{"formula": "MgLiSn", "sg": "F-43m", "xc": "PBE+D3(BJ)", "formation energy [eV per atom]": -0.1}
{"formula": "Sn2GeN4", "sg": "P21/m", "xc": "DFT-PBEsol", "remark": "doubtful", "orientationally averaged effective hole mass (harmonic average) [m0]": 4.357}